DFT results

According to r2SCAN, Ga4AuNi3Y2 (P-4m2) (remark: metallic, and in good metals electrons carry most of the heat) has a K/μ of 3.23, a v_l of 4.52 km/s, a sound velocity v_T (shear mode) of 2.12 km/s, an average elastic wave velocity v_m of 2.38 km/s, a characteristic Debye temperature Θ of 277 K and a theoretical minimum κ_L of 0.74 W/m-K.

At the r2SCAN level, ZrNi4Al8 (I4/mmm) shows an Im ε_inter at ħω = 0.5 eV of 77, an Im ε_inter at ħω = 0.75 eV of 48, an Im ε_inter at ħω = 1 eV of 36, an Im ε_inter at ħω = 1.25 eV of 27, an Im ε_inter at ħω = 1.5 eV of 23 and an Im ε_inter at ħω = 2 eV of 17.